DFT results

BaZnHgGa$_{2}$ (Imm2)
functional: PET-OMAD-S (machine-learned potential)
bulk modulus: 49 GPa

Sr$_{2}$BiTaO$_{6}$ (Fm-3m)
functional: DFT-r2SCAN
CBM effective mass: 0.63 mₑ